DFT results

## bilayer of PtSSe (S-Pt-Se from the bottom) in AbC AcB stacking, sites lettered from the bottom, anions in capitals
optB86b-vdW results
remark: not checked against measurements; sensitive to the choice of valence shells
vertical separation between the closest atomic planes of neighboring layers: 2.826 Å

## Al2Te3/Al2Te3 bilayer with α-In2Se3-type layers, octahedral sides outward and stacking sequence AcBbA BcCaB, sites lettered from the bottom, anions in capitals
LDA results
remark: not checked against measurements
vertical separation between the closest atomic planes of neighboring layers: 3.367 Å
electrostatic potential offset between vacuum plateaus (top minus bottom): -16.9 mV
interlayer shear frequency ω_S in the rigid-layer model: 12.3 1/cm
interlayer breathing mode of rigid layers: 21.2 1/cm
avg. ESP at upper-layer atoms minus avg. ESP at lower-layer atoms: -23.5 mV

## a parallel bilayer of GaSe in AbbA BccB stacking, under a vertical pressure of 1 GPa, sites lettered from the bottom, anions in capitals
rev-vdW-DF2 results
remark: not checked against measurements; sensitive to the choice of valence shells
vertical separation between the closest atomic planes of neighboring layers: 3.041 Å

## PtSe2 under ZrSSe (S-Zr-Se from the bottom), AbC AcB-stacked bilayer, sites lettered from the bottom, anions in capitals, strained to a common lattice
rev-vdW-DF2 results
remark: not checked against measurements; sensitive to the choice of valence shells
vertical separation between the closest atomic planes of neighboring layers: 3.024 Å

## bilayer of GaSe-type GaInS2 (S-Ga-In-S from the bottom) on GaSe-type GaInS2 (S-In-Ga-S from the bottom) in AbbA BaaB stacking, sites lettered from the bottom, anions in capitals
LDA results
remark: not checked against measurements
vertical separation between the closest atomic planes of neighboring layers: 2.998 Å
interlayer shear frequency ω_S in the rigid-layer model: 15.5 1/cm
interlayer breathing mode of rigid layers: 29.3 1/cm

## bilayer of MoSiGeN4 (N-Ge-N-Mo-N-Si-N from the bottom) on WSi2N4 in AbBcBbA BaAcAaB stacking, sites lettered from the bottom, anions in capitals, strained to a common lattice
optB86b-vdW results
remark: not checked against measurements
vertical separation between the closest atomic planes of neighboring layers: 2.845 Å
electrostatic potential offset between vacuum plateaus (top minus bottom): 629.0 mV
interlayer shear frequency ω_S in the rigid-layer model: 20.7 1/cm
interlayer breathing mode of rigid layers: 30.2 1/cm